First-principles data

compound	symmetry	system	functional	remark	Bader charge on Ni for defect charge state q = +1 [e]
InAlP2	P-4m2, no. 115	nickel incorporated on the aluminum sublattice (Ni_Al)	r2SCAN	this charge state isn't settled	0.37